1. TiTa3SSe7 in Pm: PBEsol+DMFT largest lasting moment of a d shell in the paramagnet 0.220 μB, largest instantaneous moment of a d shell 1.516 μB, mass enhancement of the quasiparticles 1.047